Calculated properties

Compound  Space group  Case  Functional  Remark  Result
Ca2Pd6As  C2/m  -  r2SCAN  metallic, and in good metals electrons carry most of the heat  bulk-to-shear modulus ratio 3.59; longitudinal sound velocity 4.36 km s⁻¹; S-wave velocity VS 1.97 km s⁻¹; mean sound velocity vm 2.22 km s⁻¹; ΘD 252 K; κL,min 0.67 W/m-K
MnSbSe4  P2/m, No. 10  121Sb Mössbauer spectrum  r2SCAN+rVV10  -  Sb Mössbauer shift δ (w.r.t. InSb) -2.67 mm/s; Sb quadrupole coupling constant -1.04 mm/s; main component Vzz of the EFG tensor at Sb 2.38 ×10²¹ V/m²; quadrupole asymmetry parameter for antimony 0.39
CaYNi2As2  P-3m1, No. 164  -  r2SCAN  -  density of states at the Fermi level 0.28 per eV per atom
olivine MnFeSiO4  -  -  r2SCAN+U  -  occupation n_3d per Mn atom 5.2; mean energy of the filled manganese 3d states measured from the valence band edge -2.45 eV; occupation n_3d per Fe atom 6.2; mean energy of the filled iron 3d states measured from the valence band edge -3.45 eV; occupation n_3p per Si atom 0.9; mean energy of the filled silicon 3p states measured from the valence band edge -5.99 eV
Sr2MgSn8  P4/mmm, No. 123  -  r2SCAN  -  unscreened free-carrier plasma energy ħω_p 5.77 eV; minimum unscreened plasma energy over polarizations 5.65 eV; lowest bulk plasmon energy 12.81 eV; plasmonic figure of merit −ε′/ε″ at 633 nm 1.5; solar absorptance αs (opaque) 19 %; luminous transmittance T_lum for a 10 nm thin film 23 %
C2H12F6N2O6P2U2  P-1, No. 2  -  r2SCAN+rVV10  -  mh* (DOS) 9.6 mₑ; valence-band effective DOS at 300 K 7.5e+20 per cm³; energy separation to the next valence band of the same spin 0.00 eV; splitting between the highest spin-up and highest spin-down valence states 2.87 eV
Ca3Lu4O9  R3, No. 146  -  r2SCAN  -  dE_g/dP 25.0 meV/GPa; calculated band-gap deformation potential dE_g/d ln V -3.34 eV; calculated derivative of the smallest direct gap with respect to ln V -3.34 eV; B 134 GPa
UTa2O8  C2/m, No. 12  -  r2SCAN  -  non-SOC r2SCAN band gap 2.42 eV
ordered W0.875Mo0.125Se2  P-6m2, No. 187  -  r2SCAN+rVV10 shifted to the HSE06 gap  -  calculated blueshift of the absorption onset from the bandgap 0.45 eV; direct absorption edge (α = 10 μm⁻¹) 2.12 eV; α_dir(589 nm) 9.4 per μm; photovoltaic efficiency limit of a 0.5 μm film from direct optical transitions 18.2 %
Ba2AgUO6  C2/m, No. 12  -  r2SCAN  -  electron density-of-states effective mass 12 mₑ; electron effective density of states (Nc) at 300 K 1e+21 per cm³; energy offset of the next same-spin conduction band 0.86 eV; hole mass 1.8 mₑ; mh* (DOS) 4.9 mₑ; valence-band effective DOS at 300 K 2.8e+20 per cm³
BaCaAg2Bi2  P-3m1, No. 164  -  r2SCAN+rVV10  metallic, and in good metals electrons carry most of the heat  bulk-to-shear modulus ratio 1.67; longitudinal sound velocity 3.21 km s⁻¹; S-wave velocity VS 1.85 km s⁻¹; mean sound velocity vm 2.06 km s⁻¹; ΘD 199 K; κL,min 0.41 W/m-K
C18H18N4O8S2Zn  P-1, No. 2  -  r2SCAN+rVV10 shifted to the HSE06 gap  -  RI (long-wavelength limit) 1.88; high-frequency dielectric constant 3.53; 589 nm refractive index 1.96; long-wavelength birefringence 0.513; 589 nm birefringence 0.624; Abbe no. 14